Computed values

We ran r²SCAN on an O atom (bonded to 2 Ga and 1 Zn; 3.68 Å from the defect) at an O vacancy holding two H (charge +2; as one H on metal and a hydroxyl; the missing O was bonded to 2 In and 1 Zn; nearest metals In at 2.1 Å, In at 2.1 Å, Zn at 2.6 Å, Zn at 3.6 Å and Zn at 3.6 Å) in InGaZnO4 in a low-density amorphous state at 5.53 g/cm³ (remark: not checked against measurements; a learned potential made the glass; without the cell's charged background, about 0.2 eV higher per unit of positive charge; with the core hole its sign may differ) and found that its initial-state contribution to the O 1s binding energy shift from the average over O atoms in the defect-free film is 0.44 eV and its defect-induced initial-state shift in the O 1s binding energy of the same atom is 0.21 eV.